1. nissonite (Cu2Mg2(PO4)2(OH)2·5H2O): r²SCAN+rVV10 effective mass of holes in the b direction 9.2 m_0
2. C10H8F2O2 [P1]: r²SCAN+rVV10 mh* (8° from a*) 8.8 m_0, hole effective mass at 2° from the c axis 17 m_0
3. monoclinic PdNaF3 [P2_1/m, no. 11]: r2SCAN effective mass of holes in the b direction 1.1 m_0, effective hole mass along a direction 2° from the a axis 2.2 m_0, effective mass of holes at 2° to the ab-plane normal 36 m_0
4. Lu4Zr3O12 [P-1]: r2SCAN hole mass 26° off [11−1] 8.3 m_0, hole mass 12° off [111] 14 m_0, hole mass 20° off [1−10] 18 m_0
5. monoclinic NbMnO4 [C2/m, no. 12]: r²SCAN+U hole mass 28° off [101] 2.2 m_0, effective mass of holes in the b direction 3.2 m_0
6. rhombohedral HgK4P2 [R-3m, no. 166]: r²SCAN+rVV10 hole eff. mass (ab plane) 2.9 m_0, c-axis hole effective mass 16 m_0
7. monoclinic HgCuTlS2 [P2/c, no. 13]: r²SCAN+rVV10 hole mass 14° off [10−1] 0.67 m_0, effective mass of holes in the b direction 0.83 m_0, hole mass 10° off [101] 1.5 m_0
8. Na4PmTb3S8 [R-3m]: r2SCAN hole eff. mass (ab plane) 1.1 m_0, c-axis hole effective mass 1.6 m_0
9. triclinic C14N4Cl4F6 [P-1, no. 2]: r²SCAN+rVV10 effective mass of holes at 10° to the ac-plane normal 1.5 m_0, effective hole mass along a direction 7° from the a axis 7.4 m_0
10. orthorhombic ordered Cd0.5Zn0.5Se [Pnma, no. 62]: r²SCAN+rVV10 effective mass of holes in the b direction 0.27 m_0, c-axis hole effective mass 2.2 m_0, effective hole mass parallel to a 2.7 m_0
11. Mn2P5O16 [P2/c]: r²SCAN+U effective mass of holes at 16° to the ab-plane normal 1.6 m_0, effective hole mass along a direction 16° from the a axis 15 m_0, effective mass of holes in the b direction 31 m_0
12. tetragonal InPdLiF6 [P4_2nm, no. 102]: r2SCAN hole eff. mass (ab plane) 20 m_0
13. monoclinic Pb2Cs2TeSe2 [C2/m, no. 12]: r²SCAN+rVV10 effective mass of holes in the b direction 0.28 m_0, hole mass 18° off [101] 6.2 m_0, m*h (∥ [10−1]) 14 m_0
14. monoclinic Np2Tl3RbSe6 [C2/m, no. 12]: r²SCAN+rVV10 mh* (14° from a*) 2.6 m_0, effective mass of holes in the plane normal to that direction 1.1 m_0
15. monoclinic TiMn7Ca3Sr5O24 [Cm, no. 8]: r²SCAN+U effective mass of holes in the b direction 1.1 m_0, effective hole mass parallel to a 1.1 m_0
16. monoclinic Sn2PbCs2Se4 [C2/m, no. 12]: r²SCAN+rVV10 effective mass of holes in the b direction 0.25 m_0, effective hole mass along a direction 16° from the a axis 1.6 m_0, effective mass of holes at 16° to the ab-plane normal 6.8 m_0